Within MS2, trigonal ordered AlP0.5Sb0.5 in P3m1 (-1% uniaxial strain along [11-20]) is found to have a me* of 0.19 m_0. Within r²SCAN, PbZrO2Se in P4/mmm (at 10 GPa) (remark: doubtful: the cell may not be fully relaxed) is found to have a me* of 0.14 m_0. tetragonal SnZnO2 in P4mm was studied in PBE+D3(BJ) (remark: doubtful), where its me* equals 0.32 m_0. Within r²SCAN, orthorhombic ScPb2TaO6 in Pmm2 is found to have a me* of 0.34 m_0. Within SCAN, tetragonal ordered GeZr0.5Ti0.5O3 in I4mm is found to have a me* of 0.43 m_0. Within PBE+D3, anti-K2NiF4-type Ca4As2O (+2% uniaxial strain along [001]) is found to have a me* of 0.26 m_0. rhombohedral ordered ZnSe0.2Te0.8 in R3m was studied in PBE, where its me* equals 0.08 m_0. HfSiC2 in P63mc was studied in PBE, where its me* equals 0.32 m_0. CsCl-type CsAu in Pm-3m (at 2 GPa) was studied in PBE, where its me* equals 0.23 m_0. tetragonal Cs2Ag2TiSe4 in P42/mcm was studied in LDA, where its me* equals 0.87 m_0. zincospiroffite (Zn2Te3O8) (+3% biaxial strain in the (001) plane) was studied in PBEsol, where its me* equals 1.08 m_0. Within vdW-DF-cx, GaAlB2N4 in Amm2 (+2% uniaxial strain along [100]) (remark: doubtful) is found to have a me* of 0.67 m_0.